Q: What does DFT-HSE06 give for the strontium lanthanum platinum oxide SrLa2PtO5 (P4/mbm)?
A: The ε∞ is 4.73, the index of refraction (n) is 2.17, the birefringence is 0.060, the optical reflectivity at photon energies below Eg is 0.137 and the electronic polarizability volume is 18.3 Å³ per formula unit.

Q: What does r2SCAN+U give for MgMn2(PO4)2 (P-1) (T/K = 300)?
A: The a-axis lattice thermal conductivity of a single 100 nm grain is 3.4 W/mK, the κL along b in a single 100 nm grain is 3.3 W/mK and the single-grain lattice thermal conductivity κl (c axis, 100 nm grain) is 2.8 W/mK.

Q: What does r2SCAN and HSE06 give for AgZn3(CO3)4 (C2)?
A: The single-crystal elastic constant C44 is 33.9 GPa, the single-crystal elastic constant C55 is 56.0 GPa, the single-crystal elastic constant C66 is 49.9 GPa, the single-crystal elastic constant C15 is -24.5 GPa, the single-crystal elastic constant C25 is -21.9 GPa and the single-crystal elastic constant C35 is -30.0 GPa.

Q: What does r2SCAN+rVV10 give for the potassium palladium chloride K2PdCl4 (P4/mmm)?
A: The one-dimensional r.m.s. amplitude of vibration of potassium atoms at 0 K is 0.066 Å, the one-dimensional r.m.s. amplitude of vibration of palladium atoms at 0 K is 0.045 Å and the one-dimensional r.m.s. amplitude of vibration of chlorine atoms at 0 K is 0.062 Å.

Q: What does DFT-r2SCAN give for Y6SbO12 (R-3)?
A: The average phonon frequency is 320 cm⁻¹, the Debye temperature from the first moment of the phonon density of states is 613 K, the width of the widest forbidden frequency range between phonon bands is 35 cm⁻¹, the ZPVE is 59.5 meV/atom and the specific heat at constant volume at 298 K is 0.450 J g⁻¹ K⁻¹.

Task: estimate the r2SCAN+SOC result for n-type carriers in ScSbSe3 (R3m) (remark: The undoped crystal's own electrons and holes change the coefficient by 10 μV/K or more up to 10¹⁸ per cm³ at 900 K, and the second set's often at heavier doping and lower temperature too. Those values hang on the gap, and on giving electrons and holes the same relaxation time. r2SCAN usually makes a gap too narrow. HSE06 gives these bands a gap of 0.98 eV).
Answer: largest ratio of power factor to scattering time at 300 K 10 ×10¹⁰ W/(m K² s), largest ratio of power factor to scattering time at 600 K 29 ×10¹⁰ W/(m K² s) and largest ratio of power factor to scattering time at 900 K 46 ×10¹⁰ W/(m K² s)

Q: What does DFT-r2SCAN give for LiInSiO4 (Pnma) (T/K = 300)?
A: The 50% thermal conductivity accumulation frequency is 66 cm⁻¹ and the 90% thermal conductivity accumulation frequency is 155 cm⁻¹.

Q: What does DFT-HSE06 give for Tl6SI4 (P4/mnc)?
A: The ε∞ is 6.49, the index of refraction (n) is 2.55, the birefringence is 0.071, the optical reflectivity at photon energies below Eg is 0.190 and the electronic polarizability volume is 61.9 Å³ per formula unit.